DFT results

According to GAM, a (11-20)-oriented slab of Ba2MgAu6Al (with a thickness of about 10 Å, orientation given in the ordered crystal's own axes) has a work function of 3.83 eV.
According to r²SCAN+SOC, neutral Sr_i in tetragonal SrAu2ZnGa (space group I-4m2) (25-atom supercell, elemental reference states) (remark: doubtful: it includes the strain energy of another functional's geometry) has a formation energy of 1.89 eV.
At the vdW-DF2 level, the (10-10) surface plane of hexagonal CaNi2Ga (space group P6_3/mmc) (10.6 Å thick film) (remark: doubtful: it includes the strain energy of another functional's geometry) shows a surface energy of 1.19 J/m2.
According to HSE06, a neutral Au vacancy in Li7AuN2 (space group Cmmm) (40-atom cell, from the pure elements) (remark: doubtful: it includes the strain energy of another functional's geometry) has a formation energy of 0.73 eV.
According to r2SCAN, Sn_Al (site 4 of 5) in trigonal InAl5P3As3 (space group P3m1) (doped with 20% tin) has a lattice constant a of 3.748 Å, a lattice constant c of 18.63 Å, a mean distance from the doped site to its 8 nearest neighbours of 2.897 Å and a change in volume per atom of 5.939 %.
According to r2SCAN, orthorhombic MgGa2GeN4 (space group Pmm2) has a volume of 11.7 Å³/atom.
According to r2SCAN, In_Ni in L10 NiFe (space group P4/mmm) (substituted fraction x = 1/16) has a density of states within about 0.4 eV of the Fermi level of 0.606 states/eV per atom, a spin polarisation near the Fermi level of -52.68 % and a largest spin moment on one atom of 2.943 μB.
According to BEEF-vdW, Pd_Au in tetragonal TiAu2Cu (space group P4/mmm) (substituted fraction x = 1/16) has a density of states within about 0.4 eV of the Fermi level of 0.658 states/eV per atom, a spin polarisation near the Fermi level of 10.51 %, a net spin moment of the cell of 6.14 μB and a largest spin moment on one atom of 0.612 μB.